Calculated properties

## clean monoclinic HfO2(-111) surface, band of the antisymmetric Si-Cl stretch of Cl bonded to Si (one mode per cell) at the reacting site after the step SiCl4 → SiCl3* + Cl*, 1.3 nm² cell
PBEsol results
remark: such values missed their lab check in r2SCAN+rVV10; the product may have lower forms
harmonic normal-mode frequency: 609 cm⁻¹

## Cu [Fm-3m], randomly placed Ni atoms on Cu sites, 25.0 per 100 lattice sites, atoms at rest, averaged over directions
PBEsol + Kubo-Greenwood results
residual electrical resistivity: 14.6 μΩ·cm
specific residual resistivity of the defects ρ_0/c: 0.58 μΩ cm per % of sites

## a-In–Ga–Zn–O with cation ratio In:Ga:Zn = 2:1:2, In atom (with a share of the trapped electrons; neighbours O at 2.08, 2.10 and 2.12 Å; nearest metal Zn at 2.56 Å; 5.11 Å from the defect) at interstitial H (charge -1; as a hydroxyl; nearest metals Zn at 2.6 Å, Zn at 2.7 Å, In at 2.7 Å, Ga at 3.0 Å and Zn at 3.2 Å)
r2SCAN results
remark: such values missed their lab check, which had only other elements; a learned potential made the glass; it may ionize in a larger cell; metals trap two of the electrons, and in HSE06 such forms are almost never as stable as charge +1; includes a lasting rearrangement of the glass
¹¹⁵In NQCC (C_Q): -260 MHz
η_Q: 0.17

## GaN(0001), with three Cl for every four top Ga atoms, one impact of a neutral 35 eV Ar atom, incident along the normal, aimed at a point 0.1 Å from the middle of the widest gap between the top atoms, on a line that passes 0.89 Å from Ga 0.1 Å below the top and 0.96 Å from N 0.7 Å below the top, slab at 0 K
r2SCAN molecular dynamics results
remark: not checked against measurements; one trajectory, not a mean
kinetic energy retained by the reflected argon: 2.59 eV
ratio of outgoing to incoming kinetic energy for scattered argon: 7.4 %
Ar reflection angle (from the surface normal): 18 degrees
scattering angle of reflected Ar relative to the incident direction: 162 degrees

## layered hexagonal (held flat) Al0.67Sc0.33N with Zn on 8.33% of the cation sites and O on 8.33% of the anion sites, stress-free, one quasi-random Al28Sc16Zn4N44O4 cell
r2SCAN results
remark: not checked against measurements
a-axis lattice constant: 3.432 Å
lattice parameter c: 4.347 Å

## ordered Hf0.5Zr0.5O2 [Pc, No. 7], Hf-site Co, polar orthorhombic phase, Hf and Zr in alternate (001) planes, charge 0, spin 5/2, about C1 symmetry, nucleus: O with 1 Co at 1.96 Å and 2 Zr at 2.05 to 2.17 Å, 1.96 Å from the atom with the most spin
r2SCAN on HSE06 geometries results
remark: a lower, rearranged state exists
¹⁷O nuclear quadrupole coupling e²Qq/h: -2.91 MHz
Voronoi spin population of the atom: 0.225 electrons

## hydroxylated α-cristobalite SiO2(101) (single silanols, 4.9 OH/nm²), band of the O-H stretch of OH bonded to Hf (the 3rd highest in wavenumber of 3 such; one mode per cell) at the reacting site after the step O-Hf(NEtMe)(OH)2* + H2O → O-Hf(OH)3* + HNEtMe (earlier: Hf(NEtMe)4 binds at O-H and loses NEtMe as HNEtMe, then H2O replaces the grafted group's NEtMe with OH, releasing HNEtMe (twice)), 1.6 nm² cell
rev-vdW-DF2 results
remark: not checked against measurements; the product may have lower forms
integrated IR absorption intensity per cell, polarised along the surface normal: 21 km/mol

## gaseous Mo(OAc)3, name: tris(acetato)molybdenum
binary-encounter-Bethe (BEB) theory on G0W0 levels//ωB97X-D3(BJ) results
remark: not checked against measurements
⟨σ_ion v⟩ for Maxwellian electrons at kT_e = 2 eV: 6.4e-16 m³/s
⟨σ_ion v⟩ for Maxwellian electrons at kT_e = 3 eV: 4.9e-15 m³/s
⟨σ_ion v⟩ for Maxwellian electrons at kT_e = 5 eV: 3.3e-14 m³/s
⟨σ_ion v⟩ for Maxwellian electrons at kT_e = 10 eV: 1.8e-13 m³/s